Calculated properties

DFT (PBEsol) predicts that a neutral As vacancy (site 3 of 3) in In5Ga2P4As3 in Cm (42-atom cell) (remark: doubtful: the moment doesn't fit the electron count, so bands are partly filled on this k-mesh) has a net spin moment of the cell of 0.750 μB and a largest spin moment on one atom of 0.068 μB.